DFT results

SnMoS2Te2 (space group P3m1, no. 156) by MACE-MPA-0 (machine-learned potential) (remark: doubtful: it includes the strain energy of another functional's geometry) -> formation energy per atom -0.19 eV/atom
Si4GeSn3 (space group Cm) by PBEsol -> formation energy per atom 0.10 eV/atom